Computed values

Mg₂Ga₂O₅ (space group P6₃/mmc, hexagonal) / MACE-MPA-0 (machine-learned potential) / elastic stiffness c44: 50.17 GPa / Hill-averaged Poisson ratio: 0.368 / aggregate compressional wave velocity V_P: 6.876 km/s / shear sound speed (polycrystalline): 3.141 km/s / Debye temperature from elastic constants: 469.8 K
MgZnMo₂N₄ (space group P3̄m1, trigonal) / PET-OMat-S (machine-learned potential) / E_f: -0.60 eV atom⁻¹
Pd2Cu3Au3 (space group P2/m) / WC+SOC / DOS within ~0.2 eV of E_F: 0.441 states/eV per atom
As₄Se₂S₃ (space group C2/c, monoclinic) / PET-MAD-S 1.6+D3(BJ) (machine-learned potential) (remark: without LO-TO splitting) / ω_max(Γ): 375 cm^-1
CrPt2Ag (space group P4/mmm) / HSE / E_f: -0.31 eV atom⁻¹
MgTiCl₆ (space group P3̄, trigonal) / MS2 (remark: doubtful: it includes the strain energy of another functional's geometry) / configurational energy (R3̄ ordering taken as zero): -23.48 meV atom⁻¹
PtAg3Cu4 (space group Pmm2), +1.5% biaxial strain in the (100) plane / SCAN / calculated energy gap: 0.00 eV
RhCo₃ (space group P6̄m2, hexagonal), on the lattice of FeCo3 / PBEsol+SOC / magnetic moment per atom: 1.28 μB/atom
MgSnO₂ (space group Imma, orthorhombic), on the lattice of CdSnO2 / GW (G0W0@HSE06) / calculated energy gap: 3.21 eV
CaO₆Cl₂ (space group C2/c, monoclinic) / GGA-PBEsol / B_0: 32 GPa
LiLu₂NbO₆ (space group P2₁/c, monoclinic) / HSE / calculated energy gap: 5.25 eV
Sn₇S₂Se₂Te₃ (space group C2/m, monoclinic), -3% uniaxial strain along [100] / HSE / calculated energy gap: 0.00 eV